Simulation summary

hexagonal ScHfN in P-6m2 | SevenNet-l3i5 (machine-learned potential) | atomic volume: 16.1 Å^3/atom
tetragonal ordered In0.5Al0.5Sn in P4/mmm | DFT (PBEsol) | atomic volume: 24.1 Å^3/atom